| crystal | symmetry | case | theory | remark | result |
|---|---|---|---|---|---|
| otherwise clean germanium (001)-(2×1) surface | - | reaction AlCl2* → AlCl* + Cl* (decomposition of an adsorbed fragment; the group's Cl moves to a surface Ge atom that is bonded to its site, and its Al atom bonds to a surface Ge atom that is two bonds from its site) at neighbouring atoms of two dimers in one row (Ge-AlCl2 and Ge-Cl), 2.56 nm² surface cell | r2SCAN+rVV10 | the surface rearranged as it relaxed | d(Cl–Ge) at the TS (bond formed) 2.25 Å; d(Al–Ge) at the TS (bond formed) 2.55 Å; TS bond length of the Al–Cl bond that is cleaved 3.31 Å; minimum possible magnitude of the imaginary frequency at the saddle point 60 1/cm |
| Cu | Fm-3m, cubic | potassium diffusion via vacancies, substitutional on the Cu site, paired with V_Cu | optB86b-vdW on r2SCAN geometries | not checked against measurements | migration energy for three-dimensional diffusion 1.12 eV; energy of the highest solute–vacancy exchange transition state above the lowest-energy solute–vacancy pair 1.12 eV; E_b(solute–vacancy), with E_b > 0 for attraction 1.05 eV |
| amorphous ternary oxide containing indium and gallium in a mole ratio of 1 to 5 | - | O atom (bonded to 1 In and 2 Ga at 1.82 to 2.21 Å) (the highest in coupling of 3 such), quenched sample no. 6, free of defects | r2SCAN with semicore states | such values missed their lab check; a learned potential made the glass | ¹⁷O QCC (C_Q) 6.08 MHz |
| amorphous ternary oxide containing indium and gallium in a mole ratio of 1 to 1 | - | O atom (bonded to 1 In and 2 Ga; 3.07 Å from the defect) at an O vacancy with one H 2.6 Å away (charge -1; as H on metal; the missing O was bonded to 2 In and 1 Ga; the metals nearest to the vacant site are Ga at 1.6 Å, In at 1.9 Å, In at 2.0 Å, Ga at 3.6 Å and In at 3.7 Å) | r2SCAN | such values missed their lab check; a learned potential made the glass; metals trap two of the electrons, and in HSE06 such forms are almost never as stable as charge +1 | ¹⁷O QCC (C_Q) 5.81 MHz; electric field gradient asymmetry parameter 0.22 |
| H on NiSi₂(111), Si-terminated and precovered with 7.8 H adatoms/nm² | - | surface cell area 1.15 nm² | RPBE//rev-vdW-DF2 | the same calculation in rev-vdW-DF2 missed its lab check on clean surfaces | formation energy relative to H₂(g) 0.20 eV; shift in adsorption energy vs. the clean surface (positive if weaker) 0.42 eV |
| h-BN | - | (N_B + Hᵢ) complex, at the measured lattice, charge +1, atom: N with 1 H at 1.05 Å and 3 N at 1.47 Å, part of the defect | r2SCAN | - | net Bader charge on N in the ground state -0.18 e; defect-induced change in the Bader charge on nitrogen 2.04 e |
| HfB2 | P6/mmm | interstitial Os | r2SCAN | not checked against measurements; may not be converged with the cell's size; it pushes an atom of B off its site | solution energy of Os relative to bulk Os 10.26 eV |
| bare (10-10)-oriented β-Si₃N₄ surface | - | F atom (bonded to Si of the surface; one of 2 alike) of reacted WF6 (split into F4W (on N) and 2 × F (on Si)), areal coverage of 0.76 per square nanometer | r2SCAN ΔSCF on r2SCAN+rVV10 geometries | not checked against measurements; other products may be lower | ΔBE(F 1s) vs. F bonded to W in WF₆(g) -1.32 eV; initial-state contribution to the F 1s core-level shift relative to F bonded to W in gas-phase WF₆ -0.94 eV; core-hole screening part of the F 1s CLS relative to F bonded to W in an isolated WF₆ molecule -0.38 eV |
| rutile O₂Ti | - | Pt_Ti, charge +2, spin 1, about C1 symmetry, nucleus: O with 3 Ti at 1.96 to 1.97 Å, 2.76 Å from the atom with the most spin, mean of 3 alike | PBEsol on HSE06 geometries | - | isotropic ¹⁷O HFCC -2.24 MHz; anisotropic ¹⁷O hyperfine coupling constant b (A∥ = a + 2b) -1.38 MHz; nuclear quadrupole coupling constant of ¹⁷O 1.09 MHz; site spin magnetisation (Voronoi-cell integration) 0.030 electrons |
| OH-terminated α-cristobalite SiO₂(101) bearing 4.9 single Si–OH groups per square nanometer | - | N atom (in C6H16HfN2O; bonded to 2 C and Hf; N-C 1.44 to 1.45 Å, N-Hf 2.16 Å) of the adsorbed product of the step O-Hf(NEtMe)3* + O → O-HfO(NEtMe)2* + NEtMe (earlier: Hf(NEtMe)4 binds at O-H and loses NEtMe as HNEtMe), areal coverage of 0.61 per square nanometer | r2SCAN+rVV10 | the product may have lower forms | vertical position with respect to the top non-H surface atom prior to adsorption 1.9 Å |
| Al(N(CH₃)₂)Cl₂ adsorbed at the (100) face of NiAl with Al termination | - | - | RPBE//rev-vdW-DF2 | the same calculation in rev-vdW-DF2 missed its lab check | chemisorption or physisorption energy (negative if bound) -1.86 eV; energy of formation from Al(s), CH₄(g), NH₃(g), HCl(g) and H₂(g) -1.84 eV |
| amorphous ternary oxide containing gallium and zinc in a mole ratio of 1 to 5 | - | H atom (neighbours Zn at 1.65 Å (which has 2 O), Zn at 1.79 Å (3 O); nearest O at 2.67 and 2.68 Å) at an O vacancy holding one H (charge 0; as H on metal; the missing O was bonded to 1 Ga and 3 Zn; nearest metals Zn at 1.6 Å, Ga at 1.9 Å, Zn at 2.3 Å, Zn at 2.3 Å and Ga at 3.2 Å) | HSE06 on r2SCAN geometries | not checked against measurements; a learned potential made the glass; it may ionize in a larger cell; this form is never the stable one in HSE06 | Fermi contact term of the ¹H hyperfine interaction 203 MHz; principal hyperfine parameter A_ii of ¹H (smallest in magnitude) 198 MHz; ¹H HFCC (intermediate-magnitude principal component) 200 MHz; largest-magnitude principal value of the ¹H hyperfine tensor 211 MHz |
| the reactant complex of the gas-phase ligand exchange NbH3Cl2 + BH3 → NbH4Cl + BH2Cl | - | singlet | ωB97X-D3(BJ) | - | H-B Mayer bond order (extra bond between the reactants) 0.66; net charge of the first reactant fragment from Hirshfeld population analysis 0.07 e |
| the reaction AlCl* + H* → Al* + HCl* on Al-terminated D023-ZrAl3(110) | - | - | optB88-vdW//rev-vdW-DF2 | this method puts whole depositions too far uphill | reaction energy E_rxn, non-interacting separate adsorbates 1.55 eV |
| amorphous indium gallium zinc oxide with an atomic ratio of In:Ga:Zn = 1:4:1 | - | In atom (with a share of the trapped electrons; neighbours O at 2.11, 2.30, 2.44 and 2.55 Å; nearest metal Ga at 2.75 Å; 3.47 Å from the defect) at interstitial H (charge -1; as a hydroxyl; nearest metals Ga at 2.5 Å, Zn at 2.7 Å, In at 2.7 Å, Ga at 3.0 Å and In at 3.0 Å) | LAK ΔSCF on r2SCAN geometries | not checked against measurements; a learned potential made the glass; it may ionize in a larger cell; metals trap two of the electrons, and in HSE06 such forms are almost never as stable as charge +1; includes a lasting rearrangement of the glass; without the cell's charged background, about 0.2 eV higher per unit of positive charge | ΔE_B(In 3d) with respect to the pristine-film In average -0.71 eV |
| tetragonal (P42/nmc) ZrO2 with Sr on 6.25% of the cation sites and Nb on 12.5% of the cation sites | - | stress-free, one quasi-random Zr26Nb4Sr2O64 cell | LDA | not checked against measurements | mean electronic dielectric constant 5.70 |